Relaxed structures from a DFT study of Ir on Si's site at the 90° Shockley partial in Si (Fd-3m)

They can include metastable forms and reference structures, such as a clean host or a free molecule. Learned potentials proposed many of the starting structures, and made any amorphous part.

The defect in the dipole's cell (IrSi575, net moment 1 μB), relaxed in r2SCAN:
576
Lattice="18.8602 -18.9094 0.0129 21.0645 18.9094 -0.0214 0 0 15.3992" pbc="T T T"
Si 19.639 -16.149 0.019
Si 21.827 -15.347 0.018
Si 15.068 -13 0.016
Si 21.738 -12.989 0.012
Si 17.29 -12.204 0.017
Si 23.924 -12.159 0.01
Si 10.548 -9.864 0.018
Si 17.261 -9.838 0.012
Si 23.902 -9.817 0.005
Si 19.487 -9.053 0.01
Si 19.521 -6.692 0.01
Si 8.258 -5.883 0.01
Si 15.071 -5.896 0.004
Si 21.75 -5.902 0.006
Si 28.355 -5.927 0.011
Si 28.419 -3.586 0.012
Si 15.169 -3.53 0.003
Si 21.858 -3.543 0.008
Si 3.673 -2.757 0.02
Si 17.444 -2.756 0.003
Si 24.095 -2.754 0.001
Si 17.741 -0.406 0.011
Si 1.078 0.397 0.03
Si 19.98 0.398 -0.006
Si 20.26 2.748 0.005
Si 34.007 2.697 0.014
Si 7.339 2.792 0
Si 13.744 2.895 0.013
Si 22.51 3.543 0.006
Si 36.218 3.543 0.006
Si 15.953 3.606 0.004
Si 29.36 5.833 0.025
Si 16.014 5.942 0.005
Si 22.617 5.902 0.003
Si 31.608 6.644 0.002
Si 18.225 6.711 0
Si 24.861 6.678 0.008
Si 24.891 9.045 0.003
Si 18.245 9.057 0.001
Si 20.453 9.85 -0.003
Si 27.127 9.829 0.015
Si 13.837 9.853 0.004
Si 13.81 12.203 0.019
Si 20.417 12.205 -0.006
Si 27.101 12.205 0.001
Si 16.015 12.94 -0.016
Si 22.626 12.995 -0.006
Si 22.528 15.354 -0.008
Si 3.344 -0.397 0.081
Si 7.629 0.429 0.071
Si 29.329 3.437 0.052
Si 30.619 -2.772 0.234
Si 13.349 0.613 0.261
Si 31.136 -0.549 0.725
Si 11.135 0.617 1.252
Si 33.347 -0.596 1.685
Si 11.719 -3.424 1.805
Si 10.578 2.869 1.757
Si 16.321 -16.147 1.943
Si 18.522 -15.345 1.944
Si 18.422 -12.988 1.938
Si 25.024 -12.958 1.92
Si 13.896 -12.254 1.94
Si 20.63 -12.197 1.935
Si 13.893 -9.861 1.93
Si 20.599 -9.841 1.931
Si 27.188 -9.817 1.902
Si 16.133 -9.062 1.939
Si 29.406 -9.091 1.919
Si 9.43 -9.041 1.944
Si 22.808 -9.04 1.931
Si 29.405 -6.771 1.925
Si 16.168 -6.685 1.94
Si 22.84 -6.69 1.928
Si 9.434 -6.636 1.931
Si 18.415 -5.907 1.935
Si 25.057 -5.907 1.919
Si 11.687 -5.823 1.869
Si 25.156 -3.556 1.923
Si 4.829 -3.534 1.948
Si 18.521 -3.543 1.939
Si 33.745 -2.889 1.941
Si 20.773 -2.752 1.929
Si 27.38 -2.783 1.949
Si 14.058 -2.701 1.907
Si 21.049 -0.4 1.913
Si 27.618 -0.423 1.892
Si 23.321 0.389 1.865
Si 37.704 0.401 1.916
Si 23.621 2.739 1.919
Si 4.074 2.761 1.933
Si 16.967 2.756 1.933
Si 32.732 3.388 1.936
Si 19.194 3.546 1.931
Si 25.914 3.489 1.918
Si 6.226 3.609 1.903
Si 12.712 3.732 1.917
Si 32.721 5.803 1.924
Si 19.297 5.901 1.926
Si 25.988 5.867 1.923
Si 12.733 6.039 1.924
Si 21.521 6.697 1.927
Si 8.342 6.77 1.858
Si 14.945 6.75 1.923
Si 28.265 9.031 1.94
Si 14.946 9.082 1.927
Si 21.554 9.057 1.924
Si 17.149 9.849 1.924
Si 23.779 9.846 1.925
Si 17.111 12.191 1.922
Si 23.752 12.211 1.922
Si 19.303 12.99 1.918
Si 25.976 13.009 1.926
Si 19.191 15.34 1.907
Si 21.381 16.143 1.91
Si 21.076 18.502 1.926
Si 31.592 -5.991 2.002
Si 7.054 -2.706 1.956
Si 14.53 -0.373 2.007
Si 4.477 0.414 2
Si 16.749 0.401 1.959
Si 30.378 2.675 2.046
Si 28.249 6.631 1.964
Si 31.575 -3.667 2.135
Si 6.79 -0.339 2.106
Si 29.794 0.381 2.366
Si 11.233 -0.341 3.461
Si 34.26 0.342 3.694
Si 9.467 3.684 3.692
Si 26.09 -9.068 3.834
Si 12.776 -9.03 3.848
Si 26.095 -6.74 3.845
Si 12.793 -6.631 3.824
Si 28.31 -6.037 3.847
Si 21.856 -3.549 3.849
Si 24.085 -2.759 3.845
Si 10.657 -2.648 3.753
Si 24.295 -0.404 3.827
Si 36.568 -0.416 3.791
Si 1.1 0.404 3.846
Si 26.512 0.37 3.783
Si 33.986 2.708 3.835
Si 13.685 2.783 3.823
Si 22.524 3.54 3.845
Si 36.21 3.533 3.839
Si 15.99 5.911 3.848
Si 22.628 5.904 3.847
Si 9.449 6.008 3.76
Si 18.207 6.689 3.848
Si 24.875 6.683 3.845
Si 11.642 6.774 3.846
Si 18.234 9.038 3.845
Si 24.909 9.06 3.845
Si 20.442 9.839 3.848
Si 20.409 12.195 3.843
Si 27.144 12.253 3.847
Si 22.616 12.985 3.844
Si 22.509 15.342 3.836
Si 18.106 16.146 3.841
Si 19.645 -16.146 3.869
Si 21.831 -15.342 3.869
Si 15.065 -13.01 3.86
Si 21.733 -12.991 3.861
Si 17.288 -12.213 3.861
Si 23.926 -12.193 3.855
Si 10.547 -9.869 3.865
Si 23.891 -9.85 3.852
Si 17.263 -9.848 3.858
Si 19.489 -9.06 3.856
Si 19.524 -6.699 3.854
Si 15.055 -5.869 3.863
Si 21.749 -5.904 3.852
Si 8.321 -5.803 3.864
Si 28.335 -3.73 3.864
Si 34.816 -3.609 3.885
Si 15.129 -3.492 3.868
Si 8.307 -3.388 3.854
Si 3.647 -2.767 3.862
Si 17.424 -2.743 3.865
Si 3.332 -0.406 3.87
Si 17.726 -0.394 3.919
Si 13.431 0.426 3.899
Si 19.998 0.396 3.872
Si 20.273 2.748 3.853
Si 26.985 2.7 3.881
Si 7.294 2.893 3.854
Si 15.9 3.557 3.851
Si 29.353 5.832 3.925
Si 31.607 6.636 3.859
Si 11.638 9.094 3.851
Si 13.855 9.821 3.866
Si 27.149 9.86 3.857
Si 13.837 12.144 3.889
Si 16.016 12.958 3.857
Si 29.318 3.437 3.995
Si 30.461 -2.86 4.06
Si 7.701 0.602 4.122
Si 29.901 -0.608 4.554
Si 9.905 0.607 5.122
Si 27.688 -0.612 5.535
Si 10.444 2.851 5.625
Si 11.709 -3.434 5.738
Si 33.411 -0.43 5.722
Si 37.698 0.396 5.709
Si 8.355 6.748 5.71
Si 21.102 18.51 5.745
Si 16.298 -16.155 5.789
Si 18.506 -15.357 5.793
Si 18.412 -12.998 5.79
Si 25.022 -12.945 5.793
Si 13.94 -12.206 5.785
Si 20.621 -12.208 5.787
Si 20.587 -9.852 5.784
Si 13.915 -9.83 5.771
Si 27.194 -9.829 5.755
Si 22.795 -9.06 5.777
Si 29.399 -9.066 5.786
Si 9.428 -9.047 5.792
Si 16.151 -9.047 5.781
Si 16.182 -6.68 5.777
Si 22.817 -6.714 5.779
Si 29.397 -6.744 5.794
Si 9.433 -6.646 5.786
Si 31.601 -6.003 5.827
Si 18.427 -5.904 5.779
Si 25.028 -5.944 5.771
Si 11.68 -5.831 5.763
Si 4.811 -3.551 5.779
Si 25.09 -3.609 5.779
Si 18.537 -3.546 5.778
Si 27.298 -2.896 5.769
Si 20.79 -2.751 5.778
Si 33.702 -2.793 5.788
Si 7.022 -2.709 5.77
Si 14.018 -2.695 5.816
Si 21.067 -0.401 5.791
Si 4.315 0.407 5.822
Si 16.591 0.407 5.841
Si 23.306 0.402 5.776
Si 16.954 2.75 5.777
Si 4.077 2.772 5.782
Si 23.6 2.753 5.782
Si 19.189 3.538 5.774
Si 25.874 3.527 5.785
Si 32.858 3.51 5.793
Si 6.234 3.629 5.798
Si 12.657 3.583 5.75
Si 12.702 5.928 5.756
Si 19.295 5.898 5.773
Si 25.971 5.894 5.782
Si 32.784 5.883 5.779
Si 14.915 6.694 5.776
Si 21.522 6.688 5.772
Si 28.226 6.668 5.819
Si 14.937 9.033 5.785
Si 21.553 9.049 5.77
Si 28.256 9.053 5.792
Si 17.144 9.816 5.771
Si 23.779 9.834 5.771
Si 17.119 12.157 5.766
Si 23.747 12.2 5.767
Si 19.304 12.987 5.768
Si 25.968 12.994 5.77
Si 19.215 15.344 5.765
Si 21.402 16.146 5.767
Si 31.582 -3.682 5.912
Si 6.524 -0.374 5.882
Si 14.267 -0.334 5.944
Si 30.635 2.684 5.898
Si 31.23 0.376 6.191
Si 9.812 -0.373 7.307
Si 10.406 -2.682 7.595
Si 24.456 -0.41 7.646
Si 26.778 0.332 7.551
Si 34.516 0.37 7.609
Si 9.463 3.674 7.584
Si 9.44 5.997 7.637
Si 19.638 -16.15 7.719
Si 21.826 -15.348 7.718
Si 15.071 -12.997 7.716
Si 21.737 -12.991 7.712
Si 17.292 -12.202 7.717
Si 23.922 -12.162 7.709
Si 10.548 -9.865 7.719
Si 17.262 -9.837 7.712
Si 23.898 -9.82 7.705
Si 12.785 -9.052 7.698
Si 19.488 -9.052 7.71
Si 26.105 -9.039 7.68
Si 12.814 -6.666 7.675
Si 19.52 -6.691 7.709
Si 26.127 -6.699 7.695
Si 8.257 -5.883 7.71
Si 15.071 -5.896 7.704
Si 21.748 -5.901 7.705
Si 28.339 -5.935 7.714
Si 28.389 -3.59 7.729
Si 34.81 -3.635 7.683
Si 8.181 -3.51 7.697
Si 15.17 -3.529 7.702
Si 21.858 -3.542 7.71
Si 3.673 -2.757 7.721
Si 17.445 -2.755 7.703
Si 24.094 -2.752 7.705
Si 17.74 -0.405 7.711
Si 36.724 -0.412 7.665
Si 1.079 0.396 7.732
Si 19.98 0.398 7.695
Si 20.259 2.748 7.704
Si 27.024 2.693 7.672
Si 34.015 2.705 7.719
Si 7.338 2.79 7.699
Si 13.744 2.893 7.712
Si 22.509 3.543 7.706
Si 36.224 3.548 7.708
Si 15.954 3.601 7.701
Si 29.362 5.826 7.729
Si 16.017 5.935 7.698
Si 22.616 5.902 7.703
Si 31.608 6.642 7.704
Si 11.645 6.738 7.676
Si 18.226 6.708 7.699
Si 24.86 6.678 7.708
Si 24.89 9.046 7.703
Si 11.643 9.059 7.681
Si 18.248 9.055 7.699
Si 13.85 9.817 7.711
Si 20.455 9.849 7.696
Si 27.125 9.831 7.717
Si 13.83 12.148 7.734
Si 20.42 12.204 7.692
Si 27.1 12.206 7.702
Si 16.021 12.939 7.682
Si 22.628 12.995 7.694
Si 22.529 15.353 7.696
Si 18.104 16.133 7.689
Si 3.345 -0.398 7.781
Si 7.628 0.427 7.77
Si 29.334 3.425 7.759
Si 30.599 -2.856 7.863
Si 13.349 0.612 7.96
Si 31.14 -0.615 8.37
Si 11.135 0.615 8.952
Si 33.341 -0.612 9.367
Si 11.719 -3.424 9.504
Si 10.577 2.866 9.456
Si 16.322 -16.148 9.645
Si 18.522 -15.346 9.645
Si 18.422 -12.989 9.639
Si 25.022 -12.961 9.62
Si 13.895 -12.257 9.64
Si 20.629 -12.198 9.636
Si 13.892 -9.863 9.63
Si 20.598 -9.842 9.631
Si 27.185 -9.822 9.601
Si 16.132 -9.063 9.639
Si 29.403 -9.101 9.616
Si 9.43 -9.041 9.644
Si 22.806 -9.042 9.631
Si 29.399 -6.782 9.621
Si 16.167 -6.686 9.64
Si 22.834 -6.691 9.629
Si 9.434 -6.636 9.63
Si 18.415 -5.907 9.636
Si 25.05 -5.909 9.62
Si 11.686 -5.823 9.569
Si 25.15 -3.558 9.633
Si 4.829 -3.534 9.65
Si 18.52 -3.543 9.639
Si 33.749 -2.904 9.627
Si 20.772 -2.751 9.63
Si 14.058 -2.701 9.606
Si 21.049 -0.4 9.615
Si 27.621 -0.431 9.593
Si 23.322 0.389 9.569
Si 37.702 0.399 9.62
Si 23.62 2.74 9.62
Si 4.073 2.76 9.633
Si 16.966 2.756 9.634
Si 32.731 3.38 9.637
Si 19.193 3.546 9.632
Si 25.914 3.489 9.619
Si 6.225 3.607 9.603
Si 12.711 3.728 9.617
Si 32.719 5.797 9.625
Si 19.296 5.901 9.626
Si 25.987 5.867 9.623
Si 12.734 6.035 9.624
Si 14.952 6.728 9.623
Si 21.52 6.697 9.627
Si 8.34 6.765 9.557
Si 28.265 9.03 9.639
Si 14.959 9.052 9.626
Si 21.553 9.057 9.625
Si 17.154 9.844 9.622
Si 23.778 9.846 9.626
Si 17.119 12.187 9.619
Si 23.752 12.211 9.623
Si 19.308 12.987 9.618
Si 25.976 13.01 9.627
Si 19.196 15.337 9.62
Si 21.385 16.142 9.62
Si 21.075 18.501 9.628
Si 31.595 -6.028 9.692
Si 27.37 -2.784 9.657
Si 7.054 -2.706 9.656
Si 14.53 -0.372 9.707
Si 4.476 0.413 9.701
Si 16.748 0.402 9.659
Si 30.387 2.63 9.745
Si 28.249 6.631 9.663
Si 31.583 -3.708 9.781
Si 6.79 -0.34 9.806
Si 29.821 0.312 10.048
Si 11.233 -0.341 11.161
Si 34.239 0.322 11.392
Si 9.467 3.682 11.392
Si 26.089 -9.071 11.533
Si 12.775 -9.032 11.547
Si 26.091 -6.745 11.542
Si 12.792 -6.632 11.524
Si 28.305 -6.046 11.541
Si 10.658 -2.648 11.453
Si 24.303 -0.405 11.528
Si 36.555 -0.422 11.489
Si 1.099 0.404 11.547
Si 26.525 0.364 11.486
Si 33.981 2.694 11.536
Si 13.685 2.783 11.524
Si 22.524 3.54 11.545
Si 36.205 3.527 11.539
Si 22.628 5.904 11.547
Si 9.448 6.006 11.459
Si 18.207 6.688 11.55
Si 24.875 6.683 11.545
Si 11.641 6.769 11.545
Si 18.235 9.038 11.546
Si 11.637 9.088 11.548
Si 24.909 9.06 11.545
Si 20.443 9.838 11.549
Si 20.41 12.194 11.546
Si 27.144 12.253 11.547
Si 22.617 12.985 11.546
Si 22.511 15.341 11.542
Si 18.081 16.14 11.546
Si 19.645 -16.147 11.57
Si 21.831 -15.343 11.57
Si 15.061 -13.015 11.56
Si 21.733 -12.992 11.561
Si 17.286 -12.216 11.561
Si 23.925 -12.195 11.555
Si 10.547 -9.871 11.564
Si 17.262 -9.85 11.558
Si 23.89 -9.852 11.552
Si 19.487 -9.061 11.556
Si 19.522 -6.701 11.555
Si 15.054 -5.87 11.563
Si 21.747 -5.905 11.554
Si 8.321 -5.803 11.564
Si 28.347 -3.74 11.566
Si 34.783 -3.622 11.591
Si 15.129 -3.493 11.568
Si 21.853 -3.55 11.551
Si 8.308 -3.388 11.554
Si 3.648 -2.766 11.565
Si 24.081 -2.759 11.55
Si 17.423 -2.742 11.565
Si 3.332 -0.405 11.571
Si 17.725 -0.393 11.62
Si 13.43 0.426 11.599
Si 19.997 0.396 11.572
Si 20.272 2.748 11.553
Si 26.986 2.696 11.58
Si 7.293 2.892 11.554
Si 15.901 3.555 11.555
Si 29.355 5.821 11.617
Si 15.992 5.907 11.555
Si 31.606 6.633 11.557
Si 13.86 9.789 11.557
Si 27.148 9.861 11.556
Si 13.851 12.107 11.565
Si 16.018 12.948 11.551
Si 29.321 3.421 11.683
Si 30.524 -2.952 11.759
Si 7.702 0.602 11.822
Si 29.931 -0.672 12.265
Si 9.906 0.607 12.822
Si 27.705 -0.626 13.232
Si 10.444 2.852 13.325
Si 11.709 -3.434 13.438
Si 33.389 -0.456 13.424
Si 37.691 0.392 13.405
Si 8.358 6.751 13.409
Si 21.097 18.51 13.443
Si 16.296 -16.158 13.488
Si 18.504 -15.358 13.493
Si 18.411 -12.999 13.49
Si 25.024 -12.942 13.493
Si 13.937 -12.21 13.485
Si 20.62 -12.209 13.487
Si 20.587 -9.853 13.484
Si 13.914 -9.833 13.471
Si 27.197 -9.824 13.453
Si 22.795 -9.061 13.477
Si 29.406 -9.061 13.482
Si 9.428 -9.047 13.49
Si 16.149 -9.049 13.481
Si 16.181 -6.681 13.477
Si 22.819 -6.715 13.479
Si 29.407 -6.732 13.482
Si 9.433 -6.646 13.485
Si 31.615 -5.963 13.452
Si 18.426 -5.906 13.479
Si 25.03 -5.946 13.471
Si 11.68 -5.832 13.463
Si 4.814 -3.551 13.48
Si 25.096 -3.612 13.478
Si 18.535 -3.547 13.478
Si 27.306 -2.905 13.467
Si 20.786 -2.751 13.478
Si 33.59 -2.84 13.484
Si 7.024 -2.709 13.47
Si 14.018 -2.695 13.516
Si 21.068 -0.402 13.49
Si 4.316 0.408 13.522
Si 16.59 0.408 13.543
Si 23.308 0.402 13.474
Si 4.079 2.773 13.482
Si 16.954 2.75 13.482
Si 23.601 2.752 13.481
Si 19.189 3.539 13.475
Si 25.874 3.526 13.483
Si 32.85 3.502 13.489
Si 6.236 3.631 13.498
Si 12.658 3.584 13.451
Si 12.702 5.93 13.457
Si 19.294 5.898 13.474
Si 25.972 5.893 13.481
Si 32.78 5.877 13.477
Si 14.914 6.698 13.481
Si 21.522 6.688 13.472
Si 28.228 6.665 13.511
Si 14.934 9.039 13.492
Si 21.553 9.049 13.472
Si 28.257 9.05 13.487
Si 17.142 9.817 13.472
Si 23.779 9.834 13.472
Si 17.115 12.158 13.467
Si 23.748 12.199 13.467
Si 19.3 12.986 13.468
Si 25.969 12.994 13.47
Si 19.201 15.343 13.465
Si 21.391 16.146 13.467
Si 6.525 -0.374 13.583
Si 14.266 -0.334 13.644
Si 30.623 2.673 13.593
Ir 31.495 -3.686 13.688
Si 31.221 0.371 13.901
Si 9.813 -0.373 15.008
Si 26.783 0.329 15.243
Si 10.407 -2.681 15.295
Si 24.458 -0.411 15.342
Si 34.509 0.356 15.302
Si 9.464 3.678 15.284
Si 9.441 6.001 15.336
Si 12.785 -9.052 15.397
Si 26.111 -9.033 15.379
Si 12.814 -6.667 15.374
Si 26.14 -6.693 15.393
Si 34.764 -3.64 15.382
Si 8.183 -3.51 15.397
Si 36.72 -0.412 15.363
Si 27.024 2.692 15.369
Si 11.646 6.744 15.376
Si 11.642 9.068 15.381
Si 18.073 16.133 15.377
